Computed values

compound	case	functional	remark	result
V_O with added N near the a-HfO2/a-In3GaZn2O8 interface	z = 0.5 Å into amorphous In3GaZn2O8, with z = 0 at interface 1	HSE06 hybrid DFT	one site in one model; a metastable level; the glass itself may hold the carrier; the passivant doesn't stay bonded at the defect; includes a wider rearrangement of the stack; its depth differs with its charge; this method missed its lab check	transition level above valence band of amorphous In3GaZn2O8 (+5/+4) 2.03 eV
O-site C near the a-Al2O3/a-In3GaZn2O8 interface	z = 0.3 Å into amorphous Al2O3, with z = 0 at interface 1	HSE06 hybrid DFT	one site in one model; a metastable level; includes a wider rearrangement of the stack; this method missed its lab check	transition level above valence band of amorphous In3GaZn2O8 (+3/+2) 1.97 eV; transition level above valence band of amorphous In3GaZn2O8 (+1/0) 2.23 eV